Simulation summary

At the SevenNet-l3i5 (machine-learned potential) level, ordered PuSe0.25S0.75 (No. 221) (biaxially strained by +2.4% in the (001) plane) shows a cell volume per atom of 23.7 Å^3/atom.